Q: What does ωB97M-V/SMD//B3LYP-D4 give for the second intermediate in the aqueous cleavage of the B-O bond of BF2-OSi(OH)3 (a cluster model of borosilicate glass) by water (helped by H3PO4) (3 further explicit waters, etchant at 1 mol/L, associative path; at this point: adduct)?
A: The WBI of the B–O bond to the leaving group is 0.57, the IAO partial charge of the central B is 1.04 e and the q_IAO(leaving O) is -0.78 e.

Task: estimate the r2SCAN+rVV10 result for DMAC on Si(111) with every top-layer Si atom capped by one F (undissociated, 0.87 molecules/nm²) (remark: not checked against measurements; an idealized termination; counts from the monomer, though the vapour can be largely dimers; at best metastable, as a reacted form is lower in r2SCAN+rVV10).
Answer: Ead (negative values indicate attraction to the surface) -0.48 eV

Task: estimate the r2SCAN+rVV10 result for MoO2Cl2 adsorbed on W(110)-(2×1)-O with 0.5 ML O in threefold hollows (undissociated, 0.88 molecules/nm²) (remark: partly dissociated, with a bond stretched by over 18%; at best metastable, as a reacted form is lower in r2SCAN+rVV10).
Answer: net QTAIM charge of the adsorbate -0.94 e and ΔWF on adsorption 0.45 eV

Task: estimate the rev-vdW-DF2 with HSE06 band edges result for W substituting for Al in zinc-blende aluminum arsenide (Δμi = 0 for all elements, relative to the elemental phases) (remark: not checked against measurements).
Answer: ΔHf (EF = E_VBM + Eg/2) 4.05 eV and ground-state defect charge for EF − EV = Eg/2 1 e